formula & space group & system & method & remark & result \\
\hline
HfTaCN & P3m1 & B substituting for C, 1 in 9 & DFT-r2SCAN & - & substitution energy E_sub 0.95 eV \\
TaRuP & Pnma, no. 62 & neutral Ru antisite on the Ta site, vs. pure elements, 24 atoms/cell & TM & doubtful: it includes the strain energy of another functional's geometry & defect formation enthalpy ΔH_f 1.38 eV \\
(110)-oriented Ta3Pt4 surface & I4/mmm, no. 139 & 4.7 Å thick film & optPBE-vdW & - & electron work function 4.78 eV \\
(100)-oriented IrSi surface & P2_1/c, no. 14 & 16.8 Å thick film & DFT-r2SCAN & - & density of states within about 0.2 eV of the Fermi energy 0.314 states/eV per atom \\
YMn2Ga2C & P4/mmm, no. 123 & neutral Ga vacancy, vs. pure elements, 24 atoms/cell & DFT-PBEsol & - & defect formation enthalpy ΔH_f 2.02 eV \\
Hf3RhCu2 & P4/mmm, no. 123 & - & PET-OMAD-S (machine-learned potential) & - & single-crystal elastic constant C44 51.39 GPa; ν_VRH 0.388 \\
(11-20)-oriented TiNiAl2 surface & P3m1, no. 156 & 9.8 Å thick film & PET-OMat-S (machine-learned potential) & - & surface energy 1.28 J/m^2 \\
CdHgZn2Se4 & Pm, no. 6 & - & PET-MAD-S 1.6 (machine-learned potential) & - & G_H 20.83 GPa; E_VRH 55.24 GPa; frequency of the highest optical mode at Γ in the computed cell 215.9 cm⁻¹; enthalpy of mixing ΔH_mix from the Pmn21 end members HgZnSe2 and CdZnSe2 -0.141 meV atom⁻¹; ν_VRH 0.326; polycrystalline longitudinal sound velocity 3.632 km/s \\